Computed values

PBEsol predicts that GeSnSeTe in R-3m has a bulk elastic modulus of 56 GPa.

PBE0 gives InAl₃P₂Sb₂ in Cmm2, orthorhombic a bulk elastic modulus of 67 GPa.

PBEsol gives Rb₂Li₂MgZnSe₄ in C222, orthorhombic a bulk elastic modulus of 26 GPa.

PET-OMAD-S (machine-learned potential) predicts that ZrAuIn in Cmcm has a bulk elastic modulus of 110 GPa.

PBEsol gives CuIn₃Sb₂Te₂ in P4̄m2, tetragonal a bulk elastic modulus of 46 GPa.

MACE-MPA-0+D3(BJ) (machine-learned potential) gives CsTiO₆I in P312, trigonal a bulk elastic modulus of 48 GPa.

PBEsol predicts that IrRh2Al3 in Cmmm has a bulk elastic modulus of 224 GPa.

optB88-vdW gives HfZrRu₂Sb₂ in P4̄m2, tetragonal a bulk elastic modulus of 137 GPa.